Q: What does HSE06 give for NbGa12 (space group Im-3) (remark: doubtful: it includes the strain energy of another functional's geometry)?
A: The formation energy per atom is -0.07 eV atom⁻¹.

Q: What does r2SCAN+rVV10 give for TiMoSe₂Te₂ (space group P3m1, #156) (+0.8% biaxial strain in the (0001) plane)?
A: The average volume per atom is 24.4 Å3/atom.

Task: estimate the PET-OMat-S (machine-learned potential) result for ordered Co₃Al₀.₅Ga₀.₅Si₂ (space group P6/mmm, #191).
Answer: lowest optical-branch frequency at the BZ center (negative for an imaginary mode) 55.88 1/cm

Task: estimate the SevenNet-l3i5 (machine-learned potential) result for the Pt-Au-Cu-Pd compound Pt₂AuCu₂Pd₃ (space group C2/m, #12) (+2.4% uniaxial strain along [010]).
Answer: total energy per atom referenced to zero strain 1.857 meV atom⁻¹ and uniaxial stress σ (positive in tension) 1.715 GPa